DFT results

DFT-PBE gives MgPtHgSi in P6_3mc a formation energy from the elements of -0.3 eV per atom.
PET-OMat-S+D3(BJ) (machine-learned potential) gives a freestanding sheet of Bi2S3 a formation energy from the elements of -0.4 eV per atom.
MACE-MPA-0 (machine-learned potential) gives ordered Ta0.5Nb0.5N in P-6m2 a formation energy from the elements of -1.1 eV per atom.
DFT-r2SCAN predicts that LiBiS2 in P4/mmm has a formation energy from the elements of -0.8 eV per atom.
PBE+D3(BJ) gives TaWSe4 in P-6m2 a formation energy from the elements of -0.7 eV per atom.
PBE+D3(BJ) predicts that KInOSe in Pmm2 has a formation energy from the elements of -1.1 eV per atom.
DFT-PBE predicts that HfTiTa2Nb2C6 in P3m1 (1 + 1 superlattice) (remark: doubtful: it includes the strain energy of another functional's geometry) has a formation energy from the elements of -0.8 eV per atom.
PET-MAD-S 1.6 (machine-learned potential) gives ordered Hf0.5Zr0.5N in P-6m2 a formation energy from the elements of -2.0 eV per atom.
PET-MAD-S 1.6 (machine-learned potential) predicts that LaSiGe in I-4m2 (1 + 1 superlattice) has a formation energy from the elements of -0.7 eV per atom.
DFT-PBEsol predicts that ordered ZrGe0.5Si0.5S in P-4m2 has a formation energy from the elements of -1.3 eV per atom.
DFT-r2SCAN gives ordered ZnTe0.25Se0.25S0.5 in Pm ((2+2) SL) a formation energy from the elements of -0.8 eV per atom.
DFT (LDA) gives PtTeSe in P3m1 (remark: doubtful: it includes the strain energy of another functional's geometry) a formation energy from the elements of -0.4 eV per atom.
WC gives Zn2SeS in Pmn21 (remark: doubtful: it includes the strain energy of another functional's geometry) a formation energy from the elements of -0.7 eV per atom.
DFT-r2SCAN predicts that ordered Hf0.25Zr0.25Ti0.5Si0.5Ge0.5 in Pm ((1+1) SL) has a formation energy from the elements of -0.8 eV per atom.
DFT-r2SCAN gives Mg3Zn3S2Se4 in P-4m2 ((1+1) SL) a formation energy from the elements of -1.2 eV per atom.
DFT-PBEsol gives ordered NiGe0.5Si0.5 in P2_1 (remark: doubtful: it includes the strain energy of another functional's geometry) a formation energy from the elements of -0.3 eV per atom.
DFT-r2SCAN predicts that Na2TaNbO6 in Pmm2 (2 + 2 superlattice) has a formation energy from the elements of -2.8 eV per atom.
DFT (LDA) gives MnFeCoNi2 in Pc ((2+2) SL) (remark: doubtful: it includes the strain energy of another functional's geometry) a formation energy from the elements of 0.2 eV per atom.
PET-MAD-S 1.6+D3(BJ) (machine-learned potential) predicts that a freestanding sheet of MoS2 has a formation energy from the elements of -1.0 eV per atom.
DFT-PBEsol predicts that PtAgCu2 in P4/mmm has a formation energy from the elements of -0.1 eV per atom.
DFT-r2SCAN predicts that ordered TiTa0.5Nb0.5SiGe in Pmm2 ((1+1) SL) (remark: doubtful: it includes the strain energy of another functional's geometry) has a formation energy from the elements of -0.3 eV per atom.
WC predicts that ordered Ta0.5Nb0.5Sb2 in P2/c ((2+2) SL) has a formation energy from the elements of -0.2 eV per atom.
optB88-vdW gives LuAuGe in P6_3mc a formation energy from the elements of -0.7 eV per atom.
PBE+rVV10L gives TaSbNb2C2S2 in Pmm2 ((1+1) SL) (remark: doubtful: it includes the strain energy of another functional's geometry) a formation energy from the elements of -0.4 eV per atom.
DFT-PBEsol predicts that PdNiTe4 in P2/m (remark: doubtful) has a formation energy from the elements of -0.3 eV per atom.
PW91 gives TiWCo4Al2 in P4/mmm ((1+1) SL) (remark: doubtful: it includes the strain energy of another functional's geometry) a formation energy from the elements of -0.3 eV per atom.
DFT-PBE predicts that Mg4SiGe in P4/nmm (2 + 2 superlattice) (remark: doubtful: it includes the strain energy of another functional's geometry) has a formation energy from the elements of -0.2 eV per atom.
SevenNet-l3i5 (machine-learned potential) predicts that La2AlGaO6 in P4/mmm (2 + 2 superlattice) has a formation energy from the elements of -3.0 eV per atom.
DFT-r2SCAN gives Ba2TaSnO6 in P4/mmm a formation energy from the elements of -2.8 eV per atom.
DFT-r2SCAN predicts that Ga4PAsBiSb in Cm ((2+2) SL) has a formation energy from the elements of -0.2 eV per atom.
PET-OMat-S (machine-learned potential) predicts that ThAg2 in P6/mmm has a formation energy from the elements of -0.2 eV per atom.
SevenNet-l3i5 (machine-learned potential) predicts that a freestanding sheet of SnBiSbS4 (remark: doubtful: it includes the strain energy of another functional's geometry) has a formation energy from the elements of -0.3 eV per atom.